DFT-HSE06 run on CuAu-type copper indium sulfide finished: calculated band gap = 1.12 eV [expt.: CuInS2 (tetragonal, I-42d): band gap 1.5 eV (direct)]
DFT-r2SCAN run on rhombohedral PtIrO2 [R-3m, rhombohedral] finished: calculated band gap = 0.00 eV
DFT-r2SCAN run on LuBO3 [Cmcm] finished: calculated band gap = 5.97 eV
DFT-HSE06 run on rock-salt CaO [Fm-3m] finished: calculated band gap = 5.31 eV [expt.: band gap 6.9 eV (direct, from optical data)]
DFT-HSE06 run on Ti5WO13 [P-1] finished: calculated band gap = 3.79 eV
DD-r2SCANH with spin-orbit coupling run on germanium disulfide-II finished: calculated band gap = 4.02 eV [expt.: GeS2 (phase not stated): band gap 3.4 eV]
G0W0 with spin-orbit coupling run on monoclinic Na2BiSbSe4 [P21/c, monoclinic] finished: calculated band gap = 1.42 eV
DFT-HSE06 run on cubic indium arsenide [F-43m, cubic] finished: calculated band gap = 0.43 eV [expt.: band gap 0.35 eV (bulk)]